V₂WFe in Pmma was studied in r2SCAN meta-GGA, where its V 3d partial density of states at the Fermi level per eV per V atom equals 0.75, its W 5d partial density of states at the Fermi level per eV per W atom equals 0.34 and its Fe 3d partial density of states at the Fermi level per eV per Fe atom equals 0.49.
Zr₃Ni₂RhGa₃ in P6̄2m was studied in r2SCAN meta-GGA, where its Zr 4d partial density of states at the Fermi level per eV per Zr atom equals 0.58, its Ni 3d partial density of states at the Fermi level per eV per Ni atom equals 0.34, its Rh 4d partial density of states at the Fermi level per eV per Rh atom equals 0.43, its Ga 4s partial density of states at the Fermi level per eV per Ga atom equals 0.014 and its Ga 4p partial density of states at the Fermi level per eV per Ga atom equals 0.34.
Within r2SCAN meta-GGA, BaCu4Sn2 in I4/mcm is found to have a Ba 5d partial density of states at the Fermi level per eV per Ba atom of 0.37, a Cu 3d partial density of states at the Fermi level per eV per Cu atom of 0.12, a Sn 5s partial density of states at the Fermi level per eV per Sn atom of 0.034 and a Sn 5p partial density of states at the Fermi level per eV per Sn atom of 0.55.
Within r2SCAN meta-GGA, V₃Pd₆Pt₂ in P1̄ is found to have a V 3d partial density of states at the Fermi level per eV per V atom of 1.51, a Pd 4d partial density of states at the Fermi level per eV per Pd atom of 0.46 and a Pt 5d partial density of states at the Fermi level per eV per Pt atom of 0.47.
Ca₆Cu₂Ga in Immm was studied in r2SCAN meta-GGA, where its Ca 3d partial density of states at the Fermi level per eV per Ca atom equals 0.54, its Cu 3d partial density of states at the Fermi level per eV per Cu atom equals 0.054, its Ga 4s partial density of states at the Fermi level per eV per Ga atom equals 0.015 and its Ga 4p partial density of states at the Fermi level per eV per Ga atom equals 0.90.
Within r2SCAN meta-GGA, HfTi₂C₂ in R3̄m is found to have a Hf 5d partial density of states at the Fermi level per eV per Hf atom of 0.26, a Ti 3d partial density of states at the Fermi level per eV per Ti atom of 1.00 and a C 2p partial density of states at the Fermi level per eV per C atom of 0.083.
Within r2SCAN meta-GGA, Sc₄Pd₅Zn in P4/mmm is found to have a Sc 3d partial density of states at the Fermi level per eV per Sc atom of 0.62, a Pd 4d partial density of states at the Fermi level per eV per Pd atom of 0.17 and a Zn 3d partial density of states at the Fermi level per eV per Zn atom of 0.004.
Within r2SCAN meta-GGA, TiFe₆Al in P4/mmm is found to have a Ti 3d partial density of states at the Fermi level per eV per Ti atom of 0.37, a Fe 3d partial density of states at the Fermi level per eV per Fe atom of 0.40 and an Al 3p partial density of states at the Fermi level per eV per Al atom of 0.23.